Within r²SCAN, a Zn atom (bonded to 5 O at 1.93 to 2.40 Å) in gallium zinc oxide (amorphous, 1 Ga per 1 Zn) (defect-free quenched configuration #1) (remark: such values missed their lab check; a learned potential made the glass; the sign means little, as η is near 1) is found to have a quadrupole coupling C_Q of ⁶⁷Zn of 15.8 MHz and a field-gradient asymmetry η of 0.91.
Within r2SCAN + T-matrix and Boltzmann transport, P_{Ga} in β-Ga2O3 (tetrahedrally coordinated Ga site, charge state +2, free-carrier scattering neglected, defect concentration 1 × 10²⁰ cm⁻³) (remark: this method missed its lab check on dopants that give free carriers; the defect's scattering is probably a little low; the longest shear waves are probably too slow) is found to have a mean phonon-defect scattering rate (1 THz) of 0.41 ns⁻¹.
An In atom (bonded to 6 O at 2.05 to 2.36 Å) in amorphous In-Ga-Zn-O (In:Ga:Zn = 3:1:2) (defect-free quenched configuration #2) was studied in LAK on r2SCAN geometries (remark: such values missed their lab check, which had only other elements; a learned potential made the glass), where its quadrupole coupling C_Q of ¹¹⁵In equals -232 MHz.
A surface Hf atom (bonded to 6 O, and to O of the adsorbate; 1.8 Å below the adsorbate-free surface's top heavy atom; one of 2 alike) beside reacted CO2 (turned into CHO3 (with OH from the slab, on Hf)) on hydroxylated monoclinic HfO2 (-111) facet with 2.3 terminal OH and 2.3 μ-OH groups per nm² (adsorbed at an areal density of 0.76/nm²) was studied in HSE06 ΔSCF on r2SCAN+rVV10 geometries (remark: its lab check passed, but had no case like this; its calibration, in a metal, may not carry over; other products may be lower; less sure for a transition metal in a compound), where its core-level Hf 4f7/2 binding energy (from the vacuum level of the adsorbate-free surface, calibrated to one measured line) equals 21.44 eV.
the decomposition of adsorbed SiBrCl2 to adsorbed SiCl2 and adsorbed Br on silicon-terminated TiSi(210) (indexed with b < c < a) was studied in harmonic transition-state theory on r2SCAN+rVV10//rev-vdW-DF2 (remark: the same calculation in rev-vdW-DF2 missed its lab check on barriers), where its log10 of the forward rate constant in s⁻¹ (200 °C) equals 11.6, its log10 of the forward rate constant in s⁻¹ (300 °C) equals 11.8, its log10 of the forward rate constant in s⁻¹ (400 °C) equals 11.9 and its log10 of the backward rate constant in s⁻¹ (300 °C, per site at unit coverages) equals 11.1.
vacancy-compensated Pr-doped Pca2₁ HfO2, Pr on 6.25% of cation sites and vacancies on 1.56% of O sites (fully relaxed (zero stress), one Hf30Pr2O63 SQS realization, single ferroelectric domain, Voigt axes 1 ∥ long lattice vector and 3 ∥ P counted from fluorite) was studied in LDA (remark: not checked against measurements), where its elastic constant C11 equals 394 GPa, its elastic constant C22 equals 385 GPa, its elastic constant C33 equals 376 GPa, its elastic constant C23 equals 132 GPa, its elastic constant C13 equals 129 GPa and its elastic constant C12 equals 160 GPa.
Within HISS, an interstitial N2 molecule in amorphous In-Ga-Zn oxide (In:Ga:Zn = 1:1:2) (at a site beside a void where it rests at charge 0 as an N2 molecule, with N bonded to no metal, and N bonded to Zn at 2.31 Å, Fermi level at the conduction band minimum, against N2 gas) (remark: a learned potential made the glass; not checked against measurements; without dispersion; one site in one model) is found to have a formation energy (charge 0) of 0.75 eV.
Within r2SCAN+rVV10, the etch step (*Si)GeH2F → *SiH + GeHF(g) (GeHF leaving) on Si(111), with one H on each top Si atom (1.15 nm² cell) (remark: this method missed its lab check on desorption; other bonds change too) is found to have a reaction energy (to the separated products) of 1.65 eV.
A Zn atom (bonded to 5 O; to 6 O without the defect; 2.47 Å from the defect) at an O vacancy (charge +2; the missing O was bonded to 1 In, 1 Ga and 2 Zn; nearest metals Ga at 2.4 Å, In at 2.5 Å, Zn at 2.5 Å, Zn at 2.8 Å and Ga at 3.2 Å) in low-density non-crystalline InGaZnO4 (mass density 5.53 g/cm³) was studied in HSE06 on r2SCAN geometries (remark: such values missed their lab check; a learned potential made the glass), where its quadrupole coupling C_Q of ⁶⁷Zn equals -39.0 MHz.
Within HSE06 on r2SCAN geometries, a Ga atom (bonded to 5 O; 3.80 Å from the defect) at an O vacancy holding one H (charge -1; as H on metal; the missing O was bonded to 4 Ga; nearest metals Ga at 1.7 Å, Ga at 2.0 Å, Ga at 2.2 Å, Ga at 2.2 Å and Ga at 3.3 Å) in amorphous In-Ga oxide (In:Ga = 1:2) (remark: such values missed their lab check; a learned potential made the glass; it may ionize in a larger cell; metals trap two of the electrons, and in HSE06 such forms are almost never as stable as charge +1) is found to have a quadrupole coupling C_Q of ⁷¹Ga of -12.5 MHz.
the third transition state in the aqueous oxidation of the Ge-Si bond of Ge(SiH3)(OH)2-SiH3 (a cluster model of SiGe) by HO2⁻ (2 further explicit waters, etchant at 1 mol/L, multistep oxidation; at this point: Ge-Si breaks) was studied in B3LYP-D4/C-PCM, where its Ge-Si distance (bond to the leaving group) equals 2.897 Å and its magnitude of the imaginary frequency equals 41 cm-1.
interstitial C at the coincidence interface of tetragonal MoSi2(110) with β-Si3N4(0001) (one solute atom per 0.53 nm², matched at 3:1 surface cells, rotated by 29.9°, Si3N4 strained by 3.1% and 2.8%) was studied in RPBE (remark: not checked against measurements; an idealized interface, with no sites tried inside the Si3N4), where its segregation energy from an interstitial site in bulk MoSi2 (negative if bound) (most stable site) equals -4.41 eV.